Computed values

Ba2ZnBiAs (space group P21/m), at 300 K
functional: r2SCAN+rVV10
phononic part of the thermal conductivity for heat flow along the crystallographic a axis: 0.75 W/(m K)
b-axis lattice thermal conductivity: 2.2 W/(m K)
LTC along the c-axis: 0.90 W/(m K)

bismuth ruthenium sulfide (BiRuS) (space group #14), at a temperature of 300 K
functional: r2SCAN
phononic part of the thermal conductivity for heat flow along the crystallographic a axis: 16 W/(m K)
b-axis lattice thermal conductivity: 15 W/(m K)
LTC along the c-axis: 16 W/(m K)

Sr2PbO4-type manganese orthogermanate, at a temperature of 600 K
functional: r2SCAN+U
κ_lat: 4.4 W/(m K)
lattice thermal conductivity κ_pure of isotopically pure material: 4.5 W/(m K)
κph with boundary scattering for 100 nm grains: 3.8 W/(m K)
phonon thermal diffusivity Dph: 1.2 mm²/s
volumetric specific heat at constant volume: 3.74 MJ/(m³ K)
heat-capacity-weighted phonon–phonon linewidth in per cent of frequency: 5.2

AgBiZrS4 (space group Imma), at 300 K
functional: r2SCAN
κ_lat: 1.8 W/(m K)
lattice thermal conductivity κ_pure of isotopically pure material: 1.8 W/(m K)
κph with boundary scattering for 100 nm grains: 1.2 W/(m K)
phonon thermal diffusivity Dph: 1.1 mm²/s
volumetric specific heat at constant volume: 1.59 MJ/(m³ K)
heat-capacity-weighted phonon–phonon linewidth in per cent of frequency: 4.5

In2MnSe2S2 (space group #5), at a temperature of 600 K
functional: r2SCAN+rVV10
phononic part of the thermal conductivity for heat flow along the crystallographic a axis: 2.0 W/(m K)
b-axis lattice thermal conductivity: 2.4 W/(m K)
LTC along the c-axis: 2.0 W/(m K)

nickel orthotitanate (Ni2TiO4) (space group #227), at a temperature of 300 K
functional: r2SCAN+U
κ_lat: 24 W/(m K)
lattice thermal conductivity κ_pure of isotopically pure material: 25 W/(m K)
κph with boundary scattering for 100 nm grains: 11 W/(m K)
phonon thermal diffusivity Dph: 8.0 mm²/s
volumetric specific heat at constant volume: 3.04 MJ/(m³ K)
heat-capacity-weighted phonon–phonon linewidth in per cent of frequency: 1.3

strontium yttrium uranium phosphide (Sr3Y2UP6) (space group #12), at a temperature of 300 K
functional: r2SCAN+rVV10
κ_lat: 8.8 W/(m K)
lattice thermal conductivity κ_pure of isotopically pure material: 8.9 W/(m K)
κph with boundary scattering for 100 nm grains: 4.7 W/(m K)
phonon thermal diffusivity Dph: 5.8 mm²/s
volumetric specific heat at constant volume: 1.53 MJ/(m³ K)
heat-capacity-weighted phonon–phonon linewidth in per cent of frequency: 0.68

double perovskite RuDySr2O6, at a temperature of 300 K
functional: r2SCAN
phononic part of the thermal conductivity for heat flow along the crystallographic a axis: 3.0 W/(m K)
b-axis lattice thermal conductivity: 3.1 W/(m K)
LTC along the c-axis: 3.2 W/(m K)